{"formula": "AgSbO3", "sg": "Fd-3m", "xc": "DFT-r2SCAN", "electron DOS effective mass [m_0]": 0.26, "N_c at 300 K [cm^-3]": 3.3e+18, "ΔE to next CB [eV]": 2.33, "hole mass [m_0]": 5.2, "m*_DOS,h [m_0]": 18, "hole effective density of states (Nv) at 300 K [cm^-3]": 1.9e+21}
{"formula": "AgScSnSe3", "sg": "Cmcm", "xc": "DFT-r2SCAN", "electron DOS effective mass [m_0]": 2.2, "N_c at 300 K [cm^-3]": 8.1e+19, "ΔE to next CB [eV]": 0.00, "hole mass [m_0]": 0.67, "m*_DOS,h [m_0]": 0.82, "hole effective density of states (Nv) at 300 K [cm^-3]": 1.9e+19}
{"formula": "Ag1 K1 Se2 Zn1", "sg": "Cmme", "xc": "r2SCAN+rVV10", "electron DOS effective mass [m_0]": 0.28, "N_c at 300 K [cm^-3]": 3.7e+18, "ΔE to next CB [eV]": 0.94, "hole mass [m_0]": 0.58, "m*_DOS,h [m_0]": 0.71, "hole effective density of states (Nv) at 300 K [cm^-3]": 1.5e+19}
{"formula": "Al6 O12 Po1 Sr4", "sg": "I-43m", "xc": "DFT-r2SCAN", "electron DOS effective mass [m_0]": 0.35, "N_c at 300 K [cm^-3]": 5.3e+18, "ΔE to next CB [eV]": 1.71, "hole mass [m_0]": 6.1, "m*_DOS,h [m_0]": 17, "hole effective density of states (Nv) at 300 K [cm^-3]": 1.7e+21}
{"formula": "β-lithium vanadyl arsenate", "xc": "r2SCAN+U", "electron DOS effective mass [m_0]": 3.2, "N_c at 300 K [cm^-3]": 1.4e+20, "separation between the lowest conduction band and the next one of the same spin [eV]": 0.06, "hole mass [m_0]": 14, "m*_DOS,h [m_0]": 20, "hole effective density of states (Nv) at 300 K [cm^-3]": 2.2e+21}
{"formula": "C14H9IN2", "sg": "P-1", "xc": "r2SCAN+rVV10", "electron DOS effective mass [m_0]": 5.0, "N_c at 300 K [cm^-3]": 2.8e+20, "ΔE to next CB [eV]": 0.01, "hole mass [m_0]": 34, "m*_DOS,h [m_0]": 12, "hole effective density of states (Nv) at 300 K [cm^-3]": 1.1e+21}
{"formula": "Er3 Nd1 S6", "sg": "P21/m", "xc": "DFT-r2SCAN", "electron DOS effective mass [m_0]": 0.80, "N_c at 300 K [cm^-3]": 1.8e+19, "ΔE to next CB [eV]": 0.62, "hole mass [m_0]": 0.73, "m*_DOS,h [m_0]": 0.98, "hole effective density of states (Nv) at 300 K [cm^-3]": 2.4e+19}
{"formula": "Ni1 O2 Rb3", "sg": "P42/mnm", "xc": "r2SCAN+rVV10", "electron DOS effective mass [m_0]": 3.3, "N_c at 300 K [cm^-3]": 1.5e+20, "separation between the lowest conduction band and the next one of the same spin [eV]": 0.00, "energy of the opposite-spin conduction band minimum above the CBM [eV]": 0.47, "hole mass [m_0]": 18, "m*_DOS,h [m_0]": 8.7}
{"formula": "Cs2FeCl4", "sg": "I4/mmm", "xc": "r2SCAN+U+rVV10", "electron DOS effective mass [m_0]": 4.2, "N_c at 300 K [cm^-3]": 2.2e+20, "separation between the lowest conduction band and the next one of the same spin [eV]": 0.04, "hole mass [m_0]": 7.1, "m*_DOS,h [m_0]": 7.4, "hole effective density of states (Nv) at 300 K [cm^-3]": 5.1e+20}
{"formula": "Li3Tb2TmSe6", "sg": "C2/m", "xc": "DFT-r2SCAN", "electron DOS effective mass [m_0]": 1.2, "N_c at 300 K [cm^-3]": 3.1e+19, "ΔE to next CB [eV]": 0.56, "hole mass [m_0]": 0.77, "m*_DOS,h [m_0]": 2.2, "hole effective density of states (Nv) at 300 K [cm^-3]": 7.9e+19}
{"formula": "FrPaBr6", "sg": "R-3m", "xc": "r2SCAN+rVV10", "electron DOS effective mass [m_0]": 31, "N_c at 300 K [cm^-3]": 4.3e+21, "ΔE to next CB [eV]": 0.23, "hole mass [m_0]": 2.2, "m*_DOS,h [m_0]": 5.5, "hole effective density of states (Nv) at 300 K [cm^-3]": 3.2e+20}
{"formula": "Ra2LaTaO6", "sg": "C2/m", "xc": "DFT-r2SCAN", "electron DOS effective mass [m_0]": 1.4, "N_c at 300 K [cm^-3]": 4e+19, "ΔE to next CB [eV]": 0.52, "hole mass [m_0]": 3.3, "m*_DOS,h [m_0]": 10, "hole effective density of states (Nv) at 300 K [cm^-3]": 8e+20}
{"formula": "(O2)AuF6", "sg": "P-1", "xc": "r2SCAN+rVV10", "electron DOS effective mass [m_0]": 8.8, "N_c at 300 K [cm^-3]": 6.6e+20, "separation between the lowest conduction band and the next one of the same spin [eV]": 2.15, "energy of the opposite-spin conduction band minimum above the CBM [eV]": 0.67, "hole mass [m_0]": 5.0, "m*_DOS,h [m_0]": 5.1}
{"formula": "Ba3IrO6", "sg": "P4/mnc", "xc": "DFT-r2SCAN", "electron DOS effective mass [m_0]": 1.8, "N_c at 300 K [cm^-3]": 6.1e+19, "separation between the lowest conduction band and the next one of the same spin [eV]": 0.10, "hole mass [m_0]": 3.2, "m*_DOS,h [m_0]": 6.6, "hole effective density of states (Nv) at 300 K [cm^-3]": 4.3e+20}
{"formula": "CsDyMo2O8", "sg": "P2/c", "xc": "DFT-r2SCAN", "electron DOS effective mass [m_0]": 3.6, "N_c at 300 K [cm^-3]": 1.7e+20, "ΔE to next CB [eV]": 0.06, "hole mass [m_0]": 3.9, "m*_DOS,h [m_0]": 5.7, "hole effective density of states (Nv) at 300 K [cm^-3]": 3.4e+20}
{"formula": "Ca1 F6 Rh1", "sg": "P312", "xc": "DFT-r2SCAN", "electron DOS effective mass [m_0]": 14, "N_c at 300 K [cm^-3]": 1.3e+21, "separation between the lowest conduction band and the next one of the same spin [eV]": 2.23, "hole mass [m_0]": 25, "m*_DOS,h [m_0]": 20, "hole effective density of states (Nv) at 300 K [cm^-3]": 2.3e+21}
{"formula": "Al1 Ga1 Se2 Te2 Zn1", "sg": "C2", "xc": "r2SCAN+rVV10", "electron DOS effective mass [m_0]": 0.63, "N_c at 300 K [cm^-3]": 1.3e+19, "ΔE to next CB [eV]": 0.34, "hole mass [m_0]": 0.43, "m*_DOS,h [m_0]": 1.3, "hole effective density of states (Nv) at 300 K [cm^-3]": 3.6e+19}
{"formula": "NaGeP", "sg": "R3m", "xc": "r2SCAN+rVV10", "electron DOS effective mass [m_0]": 1.1, "N_c at 300 K [cm^-3]": 2.8e+19, "ΔE to next CB [eV]": 1.28, "hole mass [m_0]": 0.45, "m*_DOS,h [m_0]": 3.3, "hole effective density of states (Nv) at 300 K [cm^-3]": 1.5e+20}
{"formula": "Na1 O5 Te1 V1", "sg": "P21/c", "xc": "DFT-r2SCAN", "electron DOS effective mass [m_0]": 6.9, "N_c at 300 K [cm^-3]": 4.5e+20, "ΔE to next CB [eV]": 0.00, "hole mass [m_0]": 3.5, "m*_DOS,h [m_0]": 5.4, "hole effective density of states (Nv) at 300 K [cm^-3]": 3.1e+20}
{"formula": "NiOsF6", "sg": "R-3", "xc": "r2SCAN+U", "electron DOS effective mass [m_0]": 14, "N_c at 300 K [cm^-3]": 1.4e+21, "separation between the lowest conduction band and the next one of the same spin [eV]": 0.01, "hole mass [m_0]": 11, "m*_DOS,h [m_0]": 17, "hole effective density of states (Nv) at 300 K [cm^-3]": 1.7e+21}
{"formula": "CsLiN2H4S2O6", "sg": "P-1", "xc": "DFT-r2SCAN", "electron DOS effective mass [m_0]": 0.53, "N_c at 300 K [cm^-3]": 9.8e+18, "ΔE to next CB [eV]": 1.36, "hole mass [m_0]": 9.5, "m*_DOS,h [m_0]": 9.1, "hole effective density of states (Nv) at 300 K [cm^-3]": 6.9e+20}
{"formula": "Rb2USe2Br2", "sg": "I4/mmm", "xc": "r2SCAN+rVV10", "electron DOS effective mass [m_0]": 4.9, "N_c at 300 K [cm^-3]": 2.7e+20, "separation between the lowest conduction band and the next one of the same spin [eV]": 0.12, "hole mass [m_0]": 7.9, "m*_DOS,h [m_0]": 6.4, "hole effective density of states (Nv) at 300 K [cm^-3]": 4e+20}
{"formula": "Cs3KCo2Cl8", "sg": "P-3m1", "xc": "r2SCAN+U+rVV10", "electron DOS effective mass [m_0]": 9.3, "N_c at 300 K [cm^-3]": 7.1e+20, "separation between the lowest conduction band and the next one of the same spin [eV]": 0.00, "hole mass [m_0]": 49, "m*_DOS,h [m_0]": 21, "hole effective density of states (Nv) at 300 K [cm^-3]": 2.4e+21}
{"formula": "Pr2GaSbO7", "sg": "Imma", "xc": "DFT-r2SCAN", "electron DOS effective mass [m_0]": 0.35, "N_c at 300 K [cm^-3]": 5.3e+18, "ΔE to next CB [eV]": 1.53, "hole mass [m_0]": 3.5, "m*_DOS,h [m_0]": 4.9, "hole effective density of states (Nv) at 300 K [cm^-3]": 2.7e+20}
{"formula": "Nb1 O8 Ti3", "sg": "Cmc21", "xc": "r2SCAN+U", "electron DOS effective mass [m_0]": 7.8, "N_c at 300 K [cm^-3]": 5.5e+20, "separation between the lowest conduction band and the next one of the same spin [eV]": 0.05, "hole mass [m_0]": 2.6, "m*_DOS,h [m_0]": 4.5, "hole effective density of states (Nv) at 300 K [cm^-3]": 2.4e+20}
{"formula": "C16H20N4O4", "sg": "P-1", "xc": "r2SCAN+rVV10", "electron DOS effective mass [m_0]": 8.8, "N_c at 300 K [cm^-3]": 6.5e+20, "ΔE to next CB [eV]": 0.94, "hole mass [m_0]": 4.7, "m*_DOS,h [m_0]": 5.6, "hole effective density of states (Nv) at 300 K [cm^-3]": 3.3e+20}
{"formula": "F12 Na1 Rb2 Sc3", "sg": "R-3m", "xc": "DFT-r2SCAN", "electron DOS effective mass [m_0]": 12, "N_c at 300 K [cm^-3]": 1e+21, "ΔE to next CB [eV]": 0.00, "hole mass [m_0]": 7.9, "m*_DOS,h [m_0]": 15, "hole effective density of states (Nv) at 300 K [cm^-3]": 1.4e+21}
{"formula": "Ag2 Ba1 Se6 Te2", "sg": "P-1", "xc": "r2SCAN+rVV10", "electron DOS effective mass [m_0]": 0.95, "N_c at 300 K [cm^-3]": 2.3e+19, "ΔE to next CB [eV]": 0.51, "hole mass [m_0]": 0.46, "m*_DOS,h [m_0]": 1.3, "hole effective density of states (Nv) at 300 K [cm^-3]": 3.7e+19}
{"formula": "Na2ScCrF8", "sg": "Cmmm", "xc": "r2SCAN+U", "electron DOS effective mass [m_0]": 16, "N_c at 300 K [cm^-3]": 1.6e+21, "separation between the lowest conduction band and the next one of the same spin [eV]": 0.33, "energy of the opposite-spin conduction band minimum above the CBM [eV]": 0.79, "m*_DOS,h [m_0]": 17, "hole effective density of states (Nv) at 300 K [cm^-3]": 1.8e+21}
{"formula": "Pd2In2O7 pyrochlore", "xc": "DFT-r2SCAN", "electron DOS effective mass [m_0]": 12, "N_c at 300 K [cm^-3]": 1e+21, "ΔE to next CB [eV]": 0.00, "hole mass [m_0]": 2.4, "m*_DOS,h [m_0]": 4.8, "hole effective density of states (Nv) at 300 K [cm^-3]": 2.6e+20}
{"formula": "Mg1 O8 Te3", "sg": "C2/c", "xc": "DFT-r2SCAN", "electron DOS effective mass [m_0]": 0.53, "N_c at 300 K [cm^-3]": 9.7e+18, "ΔE to next CB [eV]": 0.06, "hole mass [m_0]": 1.1, "m*_DOS,h [m_0]": 5.1, "hole effective density of states (Nv) at 300 K [cm^-3]": 2.9e+20}
{"formula": "Co1 F6 Li6 O1", "sg": "C2/m", "xc": "r2SCAN+U", "electron DOS effective mass [m_0]": 4.8, "N_c at 300 K [cm^-3]": 2.6e+20, "separation between the lowest conduction band and the next one of the same spin [eV]": 1.06, "hole mass [m_0]": 2.6, "m*_DOS,h [m_0]": 3.0, "hole effective density of states (Nv) at 300 K [cm^-3]": 1.3e+20}